At the rVV10 level, ordered GeS₀.₅Se₁.₅ (space group Cm) shows a volume per atom of 28.6 A^3/atom.